| compound | system | theory | workfunction [eV] |
|---|---|---|---|
| Ca₄PtAu | thin (001)-oriented layer, approximately 11 Å thick, indexed in the ordered unit cell, with Cd on the outermost Ca sites | HSE06 | 2.99 |